Calculated properties

[r2SCAN meta-GGA] HfNbMo2N4 (P-3m1): density of states within about 0.4 eV of the Fermi level = 0.498 states/eV per atom
[OFR2] MoAl5 (P321): density of states within about 0.4 eV of the Fermi level = 0.235 states/eV per atom
[optPBE-vdW] Au2SnBi (Cm) (remark: doubtful): density of states within about 0.4 eV of the Fermi level = 0.392 states/eV per atom
[optB88-vdW] Hf2S2SeTe (P21/m), constrained to the Pt2S2SeTe lattice: density of states within about 0.4 eV of the Fermi level = 0.386 states/eV per atom
[HSE06+D3(BJ)] Pt5SSe4Te5 (P3m1), +1% equibiaxial strain in (0001), other strain components zero: density of states within about 0.4 eV of the Fermi level = 0.309 states/eV per atom
[HSE06 hybrid DFT] Ti2Nb2WRu3 (P4mm), ordered P4mm structure with 33% unlike-atom pairs: density of states within about 0.4 eV of the Fermi level = 0.351 states/eV per atom
[DFT-LDA] Co2Pt2Ni3Al7 (P4/mmm), constrained to the Ir2Pt2Ni3Al7 lattice: density of states within about 0.4 eV of the Fermi level = 0.480 states/eV per atom
[LAK] HgInGa4Se8 (P-42m): density of states within about 0.4 eV of the Fermi level = 0.284 states/eV per atom
[DFT-LDA] WMo2TiSe8 (P3m1): density of states within about 0.4 eV of the Fermi level = 0.167 states/eV per atom
[r2SCAN meta-GGA] TaW3Mo4Ru4Pt4 (Immm), -4.5% biaxial strain in the (001) plane: density of states within about 0.4 eV of the Fermi level = 0.647 states/eV per atom, energy relative to the unstrained cell = 107.3 meV/atom, mean in-plane stress, positive in tension = -26.68 GPa
[DFT-LDA] Ga3B5N5As3 (P3m1), on the lattice of Al3B5N5As3: density of states within about 0.4 eV of the Fermi level = 0.293 states/eV per atom
[r2SCAN meta-GGA] V15Fe (Cmmm), at 4 GPa: density of states within about 0.4 eV of the Fermi level = 1.361 states/eV per atom